Computed values

crystal & system & method & remark & result \\
\hline
clean W(110) surface & reaction Ru(tmm)(CO)3 → C7H5O3Ru* + H* (by C-H scission; Ru(tmm)(CO)3 = tricarbonyl(trimethylenemethane)ruthenium) at a full inhibitor layer of butanethiol (bound by BuSH → C4H9S* + ½ H2; 6.1 per nm²), less one molecule per cell,, 1.48 nm² surface unit cell & r2SCAN+rVV10 & not checked against measurements; the reference layer relaxed to a lower form & transition-state energy relative to the separated reactants 1.19 eV; activation energy from the adsorbed state 1.77 eV; inhibitor-induced shift in transition-state energy (inhibited minus uninhibited surface, each at its best site) 6.96 eV; reaction energy to the adsorbed products, relative to the separated reactants 0.06 eV \\
amorphous SiO2 with 4.1 OH per nm² & reaction O-H* + RuCpEt(CO)2 → O-Ru(C5H5)(CO)2* + C2H6 (RuCpEt(CO)2 = dicarbonyl(cyclopentadienyl)(ethyl)ruthenium) at a full inhibitor layer of acetic acid (bound by AcOH + OH* → C2H3O2* + H2O; 3.4 per nm²), 1.45 nm² cell & r2SCAN+rVV10 & not checked against measurements; a higher saddle may lie on the way; a spectator ligand has slipped on or left its metal; an unconfirmed saddle; one patch of a glass that a learned potential made; the slab has a lower form & transition-state energy relative to the separated reactants 2.54 eV; activation energy from the adsorbed state 3.28 eV; inhibitor-induced shift in transition-state energy (inhibited minus uninhibited surface, each at its best site) 2.43 eV \\
clean TiN(100) & reaction Ru(tmm)(CO)3 → Ru(tmm)(CO)2* + CO* (Ru(tmm)(CO)3 = tricarbonyl(trimethylenemethane)ruthenium) at a full inhibitor layer of methanesulfonic acid (bound by MeSO3H → CH3SO3* + ½ H2; 5.6 per nm²), 1.78 nm² surface unit cell & optB88-vdW//r2SCAN+rVV10 & not checked against measurements; a surface atom is drawn up, over an unknown barrier; from a constrained structure, not a true saddle; its electronic state is in doubt & transition-state energy relative to the separated reactants 5.48 eV; activation energy from the adsorbed state 5.99 eV; inhibitor-induced shift in transition-state energy (inhibited minus uninhibited surface, each at its best site) 6.05 eV \\
NH₂/NH-terminated amorphous Si₃N₄ (4.3 NH₂/nm², 4.3 NH/nm²) & reaction N-H* + Hf(NMe2)4 → N-Hf(NMe2)3* + HNMe2 (Hf(NMe2)4 = tetrakis(dimethylamido)hafnium) at a full inhibitor layer of octylphosphonic acid (bound by OctPO3H2 + NH2* → PC8H18O3* + NH3; 4.3 per nm²), less one molecule per cell,, 1.16 nm² surface unit cell & HSE06-D3(BJ)//r2SCAN+rVV10 & not checked against measurements; from a constrained structure, not a true saddle; its edge-sharing tetrahedra may be unusually reactive; one patch of a glass that a learned potential made; the reference layer relaxed to a lower form; the slab has a lower form & transition-state energy relative to the separated reactants 4.74 eV; activation energy from the adsorbed state 5.41 eV; inhibitor-induced shift in transition-state energy (inhibited minus uninhibited surface, each at its best site) 5.67 eV \\
ruthenium (0001) surface with an ordered (2×2) oxygen adlayer in hcp hollows at 1/4 monolayer coverage & reaction Ru(EtCp)2 → C14H17Ru* + H* (by C-H scission, with the H going to the surface's O; Ru(EtCp)2 = bis(ethylcyclopentadienyl)ruthenium) at a full inhibitor layer of aniline (bound by aniline → C6H6N* + ½ H2; 4.0 per nm²), less one molecule per cell,, 1.76 nm² surface unit cell & optB88-vdW//r2SCAN+rVV10 & not checked against measurements; an unconfirmed saddle & transition-state energy relative to the separated reactants 0.18 eV; activation energy from the adsorbed state 1.26 eV; inhibitor-induced shift in transition-state energy (inhibited minus uninhibited surface, each at its best site) 0.89 eV \\
clean Cu(111) surface & reaction AlHMe2 → AlMe2* + H* (AlHMe2 = hydridodimethylaluminium) at a full inhibitor layer of butanethiol (bound by BuSH → C4H9S* + ½ H2; 6.1 per nm²), less one molecule per cell,, 1.48 nm² surface unit cell & rev-vdW-DF2//r2SCAN+rVV10 & not checked against measurements & transition-state energy relative to the separated reactants -1.05 eV; activation energy from the adsorbed state 0.24 eV; reaction energy to the adsorbed products, relative to the separated reactants -1.35 eV \\
a-HfO₂ (6.7 OH/nm²) & reaction [C4H10O3Si]H* + Hf(NMe2)4 → [C4H10O3Si]Hf(NMe2)3* + HNMe2 (Hf(NMe2)4 = tetrakis(dimethylamido)hafnium) at a full inhibitor layer of butyltrihydroxysilane (bound by Si(nBu)(OH)3 + OH* → SiC4H11O3* + H2O; 4.2 per nm²), less one molecule per cell,, 1.19 nm² surface unit cell & ωB97M-V//r2SCAN+rVV10 & not checked against measurements; one patch of a glass that a learned potential made; the reference layer relaxed to a lower form & transition-state energy relative to the separated reactants -0.94 eV; activation energy from the adsorbed state 0.11 eV; reaction energy to the adsorbed products, relative to the separated reactants -2.15 eV; overall reaction energy, separated reactants to separated products -1.37 eV \\
clean Co(0001) surface & reaction Ru(acac)3 → Ru(acac)2* + acac* (Ru(acac)3 = tris(acetylacetonato)ruthenium), 1.47 nm² surface unit cell & r2SCAN+rVV10 & this method missed its lab check on barriers; from a constrained structure, not a true saddle & transition-state energy relative to the separated reactants -2.54 eV \\
wurtzite CoO(0001) with 5.7 bridging OH per nm² (a model of cobalt's native oxide) & reaction [C4H10O3P]* + Ru(tmm)(CO)3 → [C4H10O3P]Ru(tmm)(CO)2* + CO (Ru(tmm)(CO)3 = tricarbonyl(trimethylenemethane)ruthenium) at a full inhibitor layer of butylphosphonic acid (bound by BuPO3H2 → PC4H10O3* + H*; 2.8 per nm²), 1.40 nm² cell & optB88-vdW//r2SCAN+rVV10 & not checked against measurements; an unconfirmed saddle; this method nearly closes the oxide's gap & transition-state energy relative to the separated reactants 0.88 eV; activation energy from the adsorbed state 1.74 eV \\
hydroxylated (1̄11) surface of monoclinic ZrO₂, with 4.5 bridging OH groups per nm² & reaction [C6H5N]H* + Zr(NMe2)4 → [C6H5N]Zr(NMe2)3* + HNMe2 (Zr(NMe2)4 = tetrakis(dimethylamido)zirconium) at a full inhibitor layer of aniline (bound by aniline + OH* → C6H6N* + H2O; 2.3 per nm²), less one molecule per cell,, 1.33 nm² surface unit cell & ωB97M-V//r2SCAN+rVV10 & not checked against measurements & transition-state energy relative to the separated reactants -1.09 eV; activation energy from the adsorbed state 1.37 eV; reaction energy to the adsorbed products, relative to the separated reactants -2.42 eV; overall reaction energy, separated reactants to separated products -2.81 eV \\
hydroxylated (0001) surface of hexagonal La₂O₃ with 10.0 OH groups per nm² & reaction [C6H6N]* + HfCl4 → Cl* + [C6H6N]HfCl3 at a full inhibitor layer of aniline (bound by aniline + OH* → C6H6N* + H2O; 3.3 per nm²), less one molecule per cell,, 1.20 nm² surface unit cell & optB88-vdW//r2SCAN+rVV10 & not checked against measurements; from a constrained structure, not a true saddle; the constraint may raise the top; the products lie above the transition state; the slab has a lower form; the surface has many forms, and lower ones may exist & transition-state energy relative to the separated reactants -1.20 eV \\
OH-terminated a-MoO₃ (4.1 OH/nm²) as a model for molybdenum native oxide & reaction [C5H4N]H* + Hf(NMe2)4 → [C5H4N]Hf(NMe2)3* + HNMe2 (Hf(NMe2)4 = tetrakis(dimethylamido)hafnium) at a full inhibitor layer of pyridine (bound by pyridine → C5H4N* + H*; 2.0 per nm²), 1.46 nm² surface unit cell & HSE06-D3(BJ)//r2SCAN+rVV10 & not checked against measurements; from a constrained structure, not a true saddle; its electronic state is in doubt; one patch of a glass that a learned potential made & transition-state energy relative to the separated reactants -0.66 eV; activation energy from the adsorbed state 0.38 eV \\
a-Al₂O₃ with 7.2 F/nm² & reaction [C6H7N]* + MoCl5 → [C6H7N]·MoCl5 at a full inhibitor layer of aniline (bound by aniline → aniline*; 0.9 per nm²), 1.11 nm² surface unit cell & rev-vdW-DF2//r2SCAN+rVV10 & not checked against measurements; one patch of a glass that a learned potential made; the slab has a lower form & transition-state energy relative to the separated reactants 0.32 eV; activation energy from the adsorbed state 1.12 eV; reaction energy to the adsorbed products, relative to the separated reactants -0.40 eV; overall reaction energy, separated reactants to separated products 0.93 eV \\
bare Pnma-NiSi(010) (b < a, c) & reaction Ru(EtCp)2 → Ru(EtCp)* + EtCp* (Ru(EtCp)2 = bis(ethylcyclopentadienyl)ruthenium) at a full inhibitor layer of (dimethylamino)trimethylsilane (bound by SiMe3(NMe2) → SiC5H14N* + ½ H2; 0.9 per nm²), 1.13 nm² surface unit cell & optB88-vdW//r2SCAN+rVV10 & not checked against measurements; from a constrained structure, not a true saddle; the slab has a lower form & transition-state energy relative to the separated reactants 0.74 eV; activation energy from the adsorbed state 2.17 eV; inhibitor-induced shift in transition-state energy (inhibited minus uninhibited surface, each at its best site) 2.35 eV \\
amorphous WO₃ with 4.1 × 10¹⁴ OH/cm² (model of W native oxide) & reaction O-[C6H11]* + HfCl4 → O-HfCl3* + [C6H11]Cl at a full inhibitor layer of 3-hexyne (bound by hexyne + H* → C6H11*; 2.7 per nm²), 1.46 nm² surface unit cell & optB88-vdW//r2SCAN+rVV10 & not checked against measurements; from a constrained structure, not a true saddle; one patch of a glass that a learned potential made & transition-state energy relative to the separated reactants 1.14 eV; activation energy from the adsorbed state 1.78 eV \\
Si0.5Ge0.5(100), with OH on each dimer's Si and H on its Ge, on alternate sides of the row & reaction O-H* + Ru(EtCp)2 → O-Ru(EtCp)* + EtCpH (Ru(EtCp)2 = bis(ethylcyclopentadienyl)ruthenium) at a full inhibitor layer of (dimethylamino)trimethylsilane (bound by SiMe3(NMe2) + H* → SiC3H9* + C2H7N; 3.3 per nm²), less one molecule per cell,, 1.22 nm² cell & HSE06-D3(BJ)//r2SCAN+rVV10 & not checked against measurements; one random arrangement of the alloy & transition-state energy relative to the separated reactants 1.62 eV; activation energy from the adsorbed state 2.61 eV; inhibitor-induced shift in transition-state energy (inhibited minus uninhibited surface, each at its best site) 0.43 eV; reaction energy to the adsorbed products, relative to the separated reactants 1.43 eV; overall reaction energy, separated reactants to separated products 1.93 eV \\